DFT results

Compound & Method & Remark & Harmonic heat capacity (100 K) [J/(g K)] & Harmonic heat capacity (150 K) [J/(g K)] & Harmonic heat capacity (200 K) [J/(g K)] & Harmonic heat capacity (250 K) [J/(g K)] & Harmonic heat capacity (300 K) [J/(g K)] & Harmonic heat capacity (400 K) [J/(g K)] \\
\hline
Sb$_{55}$Te$_{35}$Se$_{10}$ glass (at.%) & r2SCAN+rVV10 & a learned potential made the glass & 0.174 & 0.191 & 0.198 & 0.202 & 0.204 & 0.206 \\